Simulation summary

1. C22H16O2 [Pc]: r2SCAN+rVV10 me* along b 6.3 m_0, me* along c 8.5 m_0
2. tetragonal RaAu₂O₄ [I4₁/a, No. 88]: r2SCAN meta-GGA electron effective mass in the ab plane 15 m_0, me* along c 4.4 m_0
3. monoclinic K₂InPuCl₆ [P2₁/c, No. 14]: r2SCAN+rVV10 me* along b 16 m_0, electron m* (∥ a) 20 m_0
4. BaEu2V2O8 [R-3m]: r2SCAN meta-GGA electron effective mass in the ab plane 2.8 m_0, me* along c 2.1 m_0
5. tetragonal Cs₂KLuF₆ [I4/m, No. 87]: r2SCAN meta-GGA electron effective mass in the ab plane 0.47 m_0, me* along c 0.49 m_0
6. monoclinic HgBF₄ [C2/m, No. 12]: r2SCAN+rVV10 effective electron mass at 2° to the [101] direction 0.80 m_0, me* along b 0.97 m_0, effective electron mass at 10° to the [101̄] direction 1.2 m_0
7. monoclinic LaMoN₃ [C2/c, No. 15]: r2SCAN meta-GGA conduction-band effective mass at 5° from the c axis 1.2 m_0, effective mass of electrons at an angle of 5° to the normal of the (100) plane 3.9 m_0, me* along b 4.8 m_0
8. PbAl2O4 [Ama2]: r2SCAN meta-GGA me* along c 0.68 m_0, electron m* (∥ a) 0.78 m_0, me* along b 5.7 m_0
9. C15H16N2O6 [P21]: r2SCAN+rVV10 me* along b 10 m_0, effective mass of electrons at an angle of 8° to the normal of the (100) plane 20 m_0
10. monoclinic SnN₂I₂ [C2/m, No. 12]: r2SCAN+rVV10 me* along b 0.28 m_0, electron m* (∥ a) 0.29 m_0, me* along c 36 m_0
11. Rb2K3F5 [C2/m]: r2SCAN meta-GGA me* along b 0.52 m_0, electron mass transverse to that direction 0.57 m_0
12. monoclinic La₂GaN₃ [C2/c, No. 15]: r2SCAN meta-GGA me* along b 0.94 m_0, effective mass of electrons at an angle of 19° to the normal of the (100) plane 1.1 m_0, conduction-band effective mass at 19° from the c axis 1.6 m_0